Calculated properties

Stillinger-Weber (force field) run on Cd5S2SeTe2 [R3m] finished: wavenumber of the lowest-lying optical phonon at the Brillouin zone centre (negative if imaginary) = 37.37 cm-1
GGA-PBEsol run on In [I-43d] finished: density of states within about 0.2 eV of the Fermi energy = 0.499 states/eV per atom
GGA-PBE run on Heusler Co2MnGa, (110) surface plane, 8.1 Å thick layer finished: average nearest-neighbor distance = 2.436 Å, slab thickness d between the centres of the outermost atoms = 6.355 Å, minimum atomic pair distance r_min = 2.393 Å
GFN1-xTB (tight binding) run on Mo3SnS8 [P-6m2] (remark: doubtful: it relaxed to a cell whose proportions differ from the given one's by over 8%) finished: density of states within about 0.4 eV of the Fermi energy = 0.043 states/eV per atom
GGA-PBE run on CdSe, film, in (10-10) orientation,, with a thickness of about 8 Å finished: valence band maximum below the vacuum level = 5.71 eV
r²SCAN run on CdI2-type FeI2, isolated sheet, N = 3 layers (remark: not the ground state) finished: calculated band gap = 0.00 eV
r²SCAN run on InAlAsSb [R3m] finished: unit cell dimension a = 3.920 Å, unit cell dimension c = 20.94 Å
PET-OMat-S (machine-learned potential) run on D019 Mg3Sn, (0001) surface plane, 10.4 Å thick layer finished: E_surf = 0.49 J m⁻²
GGA-PBE run on PdNiSi2 [Pmn21], (100) surface plane, 5.1 Å thick layer finished: density of states within about 0.2 eV of the Fermi energy = 0.385 states/eV per atom
GGA-PBE run on rosiaite-type SrSb2O6, neutral Sb self-interstitial (Sb(i)), 27-atom host supercell (remark: doubtful) finished: total magnetic moment per cell = 0.302 Bohr magnetons, maximum site-projected spin moment = 0.012 Bohr magnetons
DFT-LDA run on ZrSiC2 [R3m], (11-20) surface plane, 9.9 Å thick layer finished: conduction band minimum below the vacuum level = 3.14 eV
GGA-PBE run on Ga2NAs [P3m1], (11-20) surface plane, 5.4 Å thick layer finished: valence band maximum below the vacuum level = 5.05 eV
GGA-PBEsol run on InTe [C2/m] finished: unit cell dimension a = 12.24 Å, b lattice parameter = 4.436 Å, unit cell dimension c = 4.771 Å, crystallographic density D_x = 6.606 g/cc, average nearest-neighbor distance = 2.862 Å, conventional-cell β = 109.8 deg; vs experimental value: InTe (I4/mcm): density 6.29 g/cm³ (298 K)
GGA-PBEsol run on Cd2SeTe [P-4m2], neutral Te vacancy (VTe), 32-atom supercell at +2% (001) epitaxial strain finished: average outward breathing displacement of the defect's nearest neighbours = -0.131 Å, maximum host-atom displacement = 0.864 Å
GGA-PBEsol run on InI [Cmcm], (001) surface plane, 7.0 Å thick layer finished: calculated band gap = 1.70 eV
GGA-PBEsol run on Al3PAs2 [P3m1] finished: calculated band gap = 1.26 eV
GGA-PBE run on wurtzite BeTe [P63mc], (11-20) surface plane, 12.0 Å thick layer finished: E_surf = 0.37 J m⁻²
WC run on MgHg2S3 [P3m1], (11-20) surface, 8.2 Å film finished: calculated band gap = 1.36 eV
MACE-MPA-0+D3(BJ) (machine-learned potential) run on AlInTeSe, isolated sheet finished: E_form = -0.37 eV per atom
GGA-PBE run on CuPt-ordered GaAlAs2, Zn-on-Ga substitution (ZnGa), substitution level 1/7 finished: unit cell dimension a = 4.047 Å, unit cell dimension c = 19.96 Å, doped-site bond distance d_avg, averaged over the 4 nearest neighbours = 2.475 Å, volumetric strain based on volume per atom = -0.186 %
GGA-PBEsol run on YSc2InN4 [I4/mmm], O-on-N substitution (ON) (next to 1 In, 4 Sc and 1 Y), substitution level 1/16 finished: substitution energy E_sub = -2.73 eV
PET-OMat-S (machine-learned potential) run on AlGa3N4 [P3m1], neutral N vacancy (site 3 of 4), 32-atom cell, from the pure elements finished: formation energy = 2.83 eV
SevenNet-l3i5 (machine-learned potential) run on ScInGa2O6 [P-3m1] (remark: without LO-TO splitting) finished: maximum zone-center phonon frequency (no LO-TO splitting) = 630 cm-1
PW91 run on HfSeTe [P3m1], isolated sheet, N = 3 layers finished: density of states within about 0.2 eV of the Fermi energy = 0.217 states/eV per atom
PET-OMat-S (machine-learned potential) run on Ta3VNb2N6 [P31m] finished: atomic volume = 11.3 Å³/atom
GGA-PBEsol run on WMoN2 [Cm] finished: unit cell dimension a = 5.699 Å, b lattice parameter = 17.11 Å, unit cell dimension c = 2.845 Å
vdW-DF run on parkerite-type Rh3Bi2S2, Sn-on-Bi substitution (SnBi) (site 1 of 2), 25% Sn substitution finished: density of states within about 0.4 eV of the Fermi energy = 0.569 states/eV per atom
GGA-PBE run on Ge5C [Imm2] finished: density of states within about 0.2 eV of the Fermi energy = 0.080 states/eV per atom
GGA-PBEsol run on BaS [I4/mmm], Sb substituting for S, under +1% of biaxial strain in the (001) plane, 6.25% Sb finished: total magnetic moment per cell = 1 Bohr magnetons, maximum site-projected spin moment = 0.247 Bohr magnetons
PBE+D3 run on 4H-SiC, (10-10) surface plane, slab thickness 5.3 Å, H-passivated finished: valence band maximum below the vacuum level = 5.15 eV
HSE06@PBE run on 3R-MoS2 [R3m], sheet, 1 layer finished: calculated min. direct gap = 2.304 eV
GGA-PBEsol run on delafossite CuInO2 [R-3m], Sc substituting for In, 1 in 7 finished: unit cell dimension a = 3.298 Å, unit cell dimension c = 17.27 Å, doped-site bond distance d_avg, averaged over the 6 nearest neighbours = 2.128 Å, volumetric strain based on volume per atom = -0.958 %